Task: estimate the revPBE result for Ta3MoWC5 (Imm2) (remark: doubtful: the cell and its end members may not have kept one structure).
Answer: energy of mixing from Ta3Mo2C5 and Ta3W2C5 in the Immm structure -1.379 meV/atom